DFT results

BEEF-vdW predicts that Zn3LaGe (space group I4mm, #107) has an enthalpy of formation of -0.47 eV/atom.
QSGW gives HgInPS (space group R3m) a theoretical minimum direct band gap of 1.097 eV.